Calculated properties

cubic Ga$_4$BiSb$_3$ (P-43m) by HSE06 (remark: doubtful: it includes the strain energy of another functional's geometry) -> alloy formation enthalpy from the F-43m parent compounds GaSb and GaBi 5.703 meV atom⁻¹